DFT results

gas-phase protolysis Co(Me-amd)2 + HCOOH → Co(Me-amd)(HCOO) + HMe-amd, HMe-amd: N,N'-dimethylacetamidine, Me-amd: N,N'-dimethylacetamidinate by ωB97M-V//ωB97X-D3(BJ) (remark: this method missed its lab check on transition metals' reaction enthalpies) -> enthalpy change from reactants to products at 298 K -28.8 kJ mol⁻¹, reaction Gibbs energy ΔrG at 100 °C and 1 bar -36.0 kJ mol⁻¹, reaction Gibbs energy ΔrG at 200 °C and 1 bar -38.5 kJ mol⁻¹, reaction Gibbs energy ΔrG at 300 °C and 1 bar -41.2 kJ mol⁻¹, reaction Gibbs energy ΔrG at 400 °C and 1 bar -43.9 kJ mol⁻¹